Simulation summary

compound  system  theory  remark  breaking O-Si bond distance at the TS [Å]  rigid-slab imaginary frequency at the first-order saddle point, given as a positive number [1/cm]  total net Bader charge of the adsorbed species in the TS geometry [e]  ZPE difference between transition state and initial state [eV]
SiI₂OH* → SiI₂* + OH* on Ru/Si-terminated RuSi(110) with the CsCl structure  -  rev-vdW-DF2  -  2.64  79  -0.44  -0.01
SiH₂OH* → SiH₂* + OH* on Si-terminated tetragonal WSi₂(112)  -  rev-vdW-DF2  -  2.31  108  -0.61  -0.03
SiO_ads → O_ads + Si_ads on tetragonal-phase MoSi₂(112), Si-terminated  -  rev-vdW-DF2  -  2.95  57  -1.44  -0.02
splitting of SiHOH* into co-products OH* and SiH* on the (10-11) face of ruthenium  -  rev-vdW-DF2  -  1.93  75  0.06  0.01
the reaction SiHOC(CH3)(CHC(CH3)(O))* → acac* + SiH* on Ni/Si-terminated NiSi(111)  acac: acetylacetonate  rev-vdW-DF2  -  2.30  92  -1.74  -0.04
*SiOH → *OH + *Si over W(110)  -  rev-vdW-DF2  -  2.40  187  -0.59  -0.02
*OSiO → *SiO + *O over Ir(211)  -  rev-vdW-DF2  -  2.49  179  -0.16  -0.04
dissociation of adsorbed SiO into adsorbed O and Si on Mo(321)  -  rev-vdW-DF2  the barrier may be too low, as DFT didn't follow the whole path  2.39  175  -1.13  -0.03
decomposition of surface-bound SiClOCH(CH₃)₂ to surface-bound CH₃CH(CH₃)O and SiCl on silicon-terminated C54-TiSi₂(111)  -  rev-vdW-DF2  -  2.13  113  -0.83  -0.03
splitting of SiCl₂OCH₃* into CH₃O* and SiCl₂* on the TaSi₂(10-12) surface with silicon as the outermost layer  -  rev-vdW-DF2  -  2.84  89  -0.95  -0.03